Calculated properties

At the optB88-vdW//r²SCAN+rVV10 level, bis(ethylcyclopentadienyl)ruthenium adsorbed on a full inhibitor layer of (diethylamino)trimethylsilane (bound by SiMe3(NEt2) → SiC7H18N* + ½ H2; 1.9 per nm²), less one molecule per cell, on clean Ru(0001) (supercell area of 1.57 nm²) (remark: not checked against measurements; the inhibitors move aside, over an unknown barrier) shows a molecular adsorption energy, E(surface + molecule) − E(surface) − E(molecule) of -2.33 eV.

At the RPBE//r²SCAN+rVV10 level, an inhibitor layer of acetone (bound by acetone → C3H5O* + ½ H2) on clean TiN(100) (supercell area of 1.78 nm²) (remark: r2SCAN+rVV10 missed its lab check on layers' densities and losses) shows a ΔE_rxn per added molecule, 0 → 0.6 nm⁻² of -0.14 eV.

According to transition-state theory on HSE06-D3(BJ)//r²SCAN+rVV10, the reaction Ru(tmm)(CO)3 → Ru(tmm)(CO)2* + CO (Ru(tmm)(CO)3 = tricarbonyl(trimethylenemethane)ruthenium) on hydroxylated monoclinic HfO2(-111), with 2.3 terminal OH and 2.3 bridging OH per nm² (1.31 nm² cell, gas at 10 Pa) (remark: r2SCAN+rVV10 missed its lab check on sticking probabilities) has a log10 of the net turnover frequency in s⁻¹ at 150 °C, neglecting competing reactions of -8.9, a log10 of the net turnover frequency in s⁻¹ at 250 °C, neglecting competing reactions of -7.4, a log10 of the net turnover frequency in s⁻¹ at 350 °C, neglecting competing reactions of -6.3 and a log10 of the net turnover frequency in s⁻¹ at 450 °C, neglecting competing reactions of -5.5.

At the transition-state theory on r²SCAN+rVV10 level, the reaction O-H* + Hf(NMe2)4 → O-Hf(NMe2)3* + HNMe2 (Hf(NMe2)4 = tetrakis(dimethylamido)hafnium) at a full inhibitor layer of octylphosphonic acid (bound by OctPO3H2 + OH* → PC8H18O3* + H2O; 4.1 per nm²), less one molecule per cell, on a-SiO₂ with an OH site density of 4.1 sites/nm² (at a gas pressure of 10 Pa, in a 1.45 nm² simulation cell) (remark: not checked against measurements; an unconfirmed saddle; one patch of a glass that a learned potential made; the reference layer relaxed to a lower form; the separated products may be too high; the slab has a lower form; with estimated vibrations) shows a log10 of the net turnover frequency in s⁻¹ at 150 °C, neglecting competing reactions of -7.2, a log10 of the net turnover frequency in s⁻¹ at 250 °C, neglecting competing reactions of -6.4 and a log10 of the net turnover frequency in s⁻¹ at 350 °C, neglecting competing reactions of -5.8.

According to r²SCAN+rVV10, the reaction MoCl5 → MoCl4* + Cl* at a full inhibitor layer of (dimethylamino)trimethylsilane (bound by SiMe3(NMe2) → SiC5H14N* + ½ H2; 2.0 per nm²) on bare Cu(100) (1.01 nm² cell) (remark: not checked against measurements) has a reaction energy from the separated reactants to the adsorbed products of -2.92 eV.

At the transition-state theory on rev-vdW-DF2//r²SCAN+rVV10 level, the reaction [C6H6N]* + HfCl4 → Cl* + [C6H6N]HfCl3* at a full inhibitor layer of aniline (bound by aniline → C6H6N* + ½ H2; 2.7 per nm²) on clean W(110) (at a gas pressure of 10 Pa, in a 1.48 nm² simulation cell) (remark: not checked against measurements; from a constrained structure, not a true saddle; the product can fall back, so it assumes a further step that takes 1 s; with estimated vibrations) shows a log10 of the net turnover frequency in s⁻¹ at 150 °C, neglecting competing reactions of -3.3, a log10 of the net turnover frequency in s⁻¹ at 250 °C, neglecting competing reactions of -5.4 and a log10 of the net turnover frequency in s⁻¹ at 350 °C, neglecting competing reactions of -6.7.